Calculated properties

At the PBEsol level, Fe2InSb in P21 (remark: doubtful) shows a magnetic moment of 0.76 μB per atom.